r2SCAN predicts that Al2MnHf in P4/mmm has a density of states at the Fermi level with spin-orbit coupling of 0.37 per eV per atom and a binding energy per atom relative to free atoms (SOC included) of 4.47 eV atom⁻¹.
r2SCAN gives Sn6CuCo in R-3 a density of states at the Fermi level with spin-orbit coupling of 0.55 per eV per atom.
r2SCAN gives SnInRu in P4/nmm a density of states at the Fermi level with spin-orbit coupling of 0.29 per eV per atom.
r2SCAN predicts that Cu2Pt3W in P4/mmm has a density of states at the Fermi level with spin-orbit coupling of 0.61 per eV per atom and a binding energy per atom relative to free atoms (SOC included) of 5.35 eV atom⁻¹.